Calculated properties

Pmn21 Cu2CdSiSe4(010) on P63mc CdS(10-10) / r2SCAN+rVV10 / separation work 0.80 J m-2 / shortest distance across the interface 2.25 Å / interface dipole Δ -0.39 eV
Mo in place of Ni at the interface of NiSi2(111) on Si(111), type B, 1.95×10¹⁴ per cm² / HSE06 (remark: another sort of site lies lower; a nearly equal site gives another shift; a lone dopant may differ; an idealized interface; the same calculation in r2SCAN failed its lab check) / n-type Schottky barrier height 0.28 eV / hole Schottky barrier height 0.87 eV
indium phosphide (001) covered by zirconium diboride / r2SCAN / interface energy per unit area 1.48 J m-2
cubic cadmium telluride (111)B/orthorhombic SrCaSn(100) / r2SCAN+rVV10 with HSE06 band edges / valence-band offset (film minus the substrate) -1.45 eV / conduction-band offset (film minus the substrate) -0.78 eV
amorphous Al2Hf2O7 on Si / r2SCAN with hybrid band edges (remark: a learned potential made the glass; this method failed its lab check) / conduction-edge offset (insulator relative to the semiconductor) 1.531 eV
silica(001) [P4<sub>3</sub>2<sub>1</sub>2]/defect chalcopyrite zinc aluminum selenide (100) / r2SCAN+rVV10 with HSE06 band edges / valence-band offset (film minus the substrate) -3.09 eV / conduction-band offset (film minus the substrate) 1.27 eV
tetragonal Ca<sub>2</sub>ZnN<sub>2</sub>(001)/cubic zinc sulfide (100) / r2SCAN+rVV10 with HSE06 band edges / valence-band offset (film minus the substrate) 1.63 eV / conduction-band offset (film minus the substrate) -0.18 eV
marcasite-type nickel diantimonide (010)/hexagonal tungsten disulfide (0001) interface / r2SCAN+rVV10 (remark: this method failed a lab check: work of separation) / separation work 0.32 J m-2
Ge incorporated on Al or Ga sites at the Al<sub>0.25</sub>Ga<sub>0.75</sub>As/GaAs(001) heterojunction interface, 1.56 × 10¹⁴ atoms per square centimeter / r2SCAN / ΔE<sub>seg</sub> (GaAs bulk → interface) -0.02 eV / ΔE<sub>seg</sub> (Al<sub>0.25</sub>Ga<sub>0.75</sub>As bulk → interface) -0.01 eV / energy of partitioning from GaAs into Al<sub>0.25</sub>Ga<sub>0.75</sub>As -0.02 eV
cubic ZrRu(111)/orthorhombic InSbS<sub>3</sub>(001) interface / r2SCAN+rVV10 (remark: this method failed a lab check: work of separation) / separation work 2.92 J m-2
cubic zirconium dodecaboride (100)/tetragonal tin monoxide (001) interface / r2SCAN+rVV10 / shortest distance across the interface 2.41 Å / interface dipole Δ 1.01 eV
cubic rubidium selenide (111)/orthorhombic lanthanum ferrite (110) / r2SCAN+rVV10 with HSE06 band edges / valence-band offset (film minus the substrate) 2.13 eV / conduction-band offset (film minus the substrate) 1.10 eV
MoSeTe on PtSTe / r2SCAN+rVV10 with HSE06 band edges (remark: this method failed a lab check: barrier for holes) / valence-band offset (bottom layer minus the top layer) 0.091 eV
YGa6 on InGaP2(110) / r2SCAN with HSE06 band edges (remark: this method failed its lab check) / Schottky barrier to the conduction band 0.59 eV / Schottky barrier to the valence band 1.15 eV
monolayer PtTeS stacked on monolayer platinum ditelluride / HSE06 with r2SCAN's spin-orbit shift (remark: unreliable, as it has next to no gap) / calculated band gap of the bottom layer 0.646 eV / calculated band gap of the top layer 1.230 eV
monolayer PdS2 on Ti2CCl2 / r2SCAN+rVV10 with HSE06 band edges (remark: this method failed a lab check: a barrier's change between two contacts, against spectra) / Schottky barrier to the conduction band 0.722 eV / Schottky barrier to the valence band 1.515 eV
hexagonal Ta<sub>2</sub>AlC(0001)/tin selenide (111) [Cmcm] interface / r2SCAN+rVV10 (remark: this method failed a lab check: work of separation) / separation work 3.01 J m-2
I-42d AgInS2(101) on I-42d CuInSe2(101) / r2SCAN+rVV10 (remark: not checked against measurements) / valence-band offset (film minus the substrate) -0.75 eV / conduction-band offset (film minus the substrate) 0.02 eV
junction between potassium niobate and Bi<sub>0.5</sub>Y<sub>0.5</sub>ScO<sub>3</sub>, pseudomorphic on KTaO<sub>3</sub>(001) / a dielectric-dependent hybrid + SOC / valence-band offset (first layer minus the second layer) -0.718 eV / calculated band gap of the first layer 2.902 eV / calculated band gap of the second layer 4.199 eV
a-SiO<sub>2</sub>/largely crystalline HfO<sub>2</sub> with a layer of (Mo,P)O<sub>x</sub>, Mo:P = 50:50 / r2SCAN (remark: a learned potential made the glass) / excess energy per cation over the crystalline oxide -0.453 eV
trigonal SrMg<sub>2</sub>N<sub>2</sub>(0001)/tetragonal AlGaAs<sub>2</sub>(100) [zincblende (110)] interface / r2SCAN+rVV10 / separation work 0.95 J m-2 / shortest distance across the interface 1.85 Å / interface dipole Δ -1.55 eV
monoclinic lithium orthotantalate (001)/rocksaline MgMoN<sub>2</sub>(10-12) interface / r2SCAN+rVV10 / separation work 1.53 J m-2 / shortest distance across the interface 2.02 Å / interface dipole Δ -0.18 eV
cubic LaRh<sub>2</sub>(111)/monoclinic niobium pentoxide (100) interface / r2SCAN+rVV10 / shortest distance across the interface 2.15 Å / interface dipole Δ -2.00 eV
a-Be<sub>0.8</sub>Al<sub>0.2</sub>O<sub>1.1</sub>/4H-SiC gate stack / dielectric-dependent PBE0 (remark: a learned potential made the glass) / calculated insulator band gap 8.000 eV